PuSb [Fm-3m] / PBEsol (remark: doubtful) / heat of formation: -0.66 eV/atom [experimental value: formation enthalpy -150 kJ/mol (298 K)]
BaSr2Ag3O6 [C2/m, no. 12] / r2SCAN+rVV10 (remark: doubtful: it includes the strain energy of another functional's geometry) / heat of formation: -1.74 eV/atom
PdCu3 [P6_3/mmc, no. 194] / HSE06 (remark: doubtful: it includes the strain energy of another functional's geometry) / heat of formation: -0.15 eV/atom
CdZnSn2Sb4 [Ama2, no. 40] / r2SCAN / heat of formation: -0.06 eV/atom